Computed values

| Compound | Symmetry | Case | Theory | Remark | Energy of substitution [eV] |
|---|---|---|---|---|---|
| V2O5 | P-1 | Re on the vanadium site (5-fold site), site fraction 1/8 | rVV10 | doubtful | 2.77 |
| InTiZr2 | P4/mmm | Ta on the Zr site, site fraction 1/16 | GAM | - | 0.66 |